reaction MoH2Cp2* → MoHCp2* + H* on Mo(321) precovered with 6.6 CO per nm², in-plane cell area 1.67 nm²; rev-vdW-DF2; Mo-H distance in the transition state (breaking bond): 3.09 Å; magnitude of the transition state's imaginary frequency (rigid slab): 572 cm-1; net Bader charge on the adsorbate in the transition state: -1.13 e; zero-point correction to the forward barrier: -0.03 eV